DFT results

formula  system  functional  remark  energy of the heaped or upright form less the flat-lying form [eV]
Mg_5 cluster on Si(100)-(2×1) with H on both dimer atoms, one apiece  non-reacted adsorption configuration  rev-vdW-DF2  the same calculation in r2SCAN+rVV10 missed its lab check; a lower flat form between the capping groups may have been missed; a larger cell may hold a lower, longer shape; rests on an intact structure that is metastable against reacting with the surface; the flat form isn't level  -0.15
a 5-atom Nb cluster on α-cristobalite SiO2(101) with 4.9 single silanols per nm²  unreacted with the surface  rev-vdW-DF2  the same calculation in r2SCAN+rVV10 missed its lab check; may include a change of the surface itself; rests on an intact structure that is metastable against reacting with the surface; the flat form isn't level  -1.76